phosphorus occupying an indium lattice site near the interface of Al$_2$O$_3$ on In-terminated InP(001), site 3.0 Å inside InP from interface 1, where the upper (001) face of InP, terminated by cations, meets Al$_2$O$_3$, with 4 P nearest neighbours by HSE06 (remark: one site in one model; includes a wider rearrangement of the stack; not converged with the cell's size; this method missed its lab check) -> E(+2/0) − E$_V$, with E$_V$ of InP 0.56 eV, E$_C$ − E$_t$ (+2/0, InP) 0.76 eV, defect level (+2/0) above E$_V$ of a-Al$_2$O$_3$ 2.30 eV, (+2/0) charge transition level below the CBM of amorphous Al$_2$O$_3$ 3.13 eV